Simulation summary

Task: estimate the PBEsol result for a neutral Va_Mg center (site 2 of 2) in MgZn2O3 (Cm, #8) (36-atom cell, from the pure elements).
Answer: formation energy 8.33 eV

Task: estimate the MACE-MPA-0 (machine-learned potential) result for a neutral Cu interstitial in GaBP2 (R3m) (under +1.6% of biaxial strain in the (0001) plane ({111} on the underlying cubic axes), 28-atom cell, from the pure elements).
Answer: formation energy 0.93 eV

Q: What does PBEsol give for a neutral O_i center in hcp titanium (36-atom cell, from the pure elements)?
A: The formation energy is -5.91 eV.

Task: estimate the MACE-MPA-0 (machine-learned potential) result for a neutral Na-on-La antisite in NaLaZr2O6 (Imm2) (40-atom cell, from the pure elements).
Answer: formation energy 6.19 eV

Q: What does PBE give for a neutral H_i center in BaZrO3 (barium zirconium oxide) (I4/mcm, #140) (30-atom cell, from the pure elements)?
A: The formation energy is 2.16 eV.

Q: What does LDA give for a neutral C interstitial in rock-salt ZrN (Fm-3m) (32-atom cell, N-rich) (remark: doubtful: it includes the strain energy of another functional's geometry)?
A: The formation energy is 3.82 eV.

Task: estimate the WC result for a neutral Au_Sn center in AuSn (Cmcm, #63) (under -1.5% of biaxial strain in the (11-20) plane, 32-atom cell, Sn-rich) (remark: doubtful: it includes the strain energy of another functional's geometry).
Answer: formation energy 1.09 eV

Task: estimate the BLYP+D3 result for a neutral Bi_Se center (next to 3 Bi and 3 Sb) in BiSb3Se3Te3 (Cm, #8) (30-atom cell, from the pure elements) (remark: doubtful: it includes the strain energy of another functional's geometry).
Answer: formation energy 1.80 eV

Task: estimate the PBEsol result for a neutral Va_N center (site 1 of 2) in beta-trisilicon tetranitride (28-atom cell, Si-rich).
Answer: formation energy 3.32 eV

Q: What does PBE+D3(BJ) give for a neutral Va_Ge center (site 5 of 5) in Ge5SiN8 (Pm, #6) (28-atom cell, from the pure elements) (remark: doubtful: it includes the strain energy of another functional's geometry)?
A: The formation energy is 8.94 eV.

Q: What does r2SCAN give for a neutral Va_O center (site 1 of 4) in Sn2GeSiO8 (C2, #5) (24-atom cell, from the pure elements)?
A: The formation energy is 3.67 eV.

Q: What does rVV10 give for a neutral S-on-Sn antisite (site 3 of 5) in CdSn5S6 (Pm) (24-atom cell, from the pure elements)?
A: The formation energy is 1.86 eV.